DFT results

With DFT (r2SCAN), we obtain for Ba2Pt2ZnIn in #115 a volumetric mass density of 8.77 g/cm3, a formation energy ΔEcp relative to the most competing phases of 79 meV per atom, a cohesive energy (E_coh) of 3.92 eV/atom and a density of states at the Fermi level of 0.39 per eV per atom.

In the lab, Th2N2Te (I4/mmm) shows a density of 9.44 g/cm³ ((Na0.25Bi0.75)2O2Cl type, X-ray density). Calculations on Th2N2Te in #139 with DFT (r2SCAN) yield a volumetric mass density of 9.26 g/cm3, a formation energy ΔEcp relative to the most competing phases of -365 meV per atom and a cohesive energy (E_coh) of 6.81 eV/atom.

In experiments on GeS2 (orthorhombic, Fdd2), the density is 2.94 g/cm³ (287 K). In experiments on GeS2 (phase not stated), the cohesive energy is 3.63 eV per atom (heats of formation). Calculations on GeS2 in P-3m1 with DFT (r2SCAN) yield a volumetric mass density of 3.64 g/cm3, a formation energy ΔEcp relative to the most competing phases of 140 meV per atom and a cohesive energy (E_coh) of 3.50 eV/atom.

Calculations on AlPaBr8 in Pm with DFT (r2SCAN) yield a volumetric mass density of 4.07 g/cm3, a formation energy ΔEcp relative to the most competing phases of 16 meV per atom and a cohesive energy (E_coh) of 3.51 eV/atom.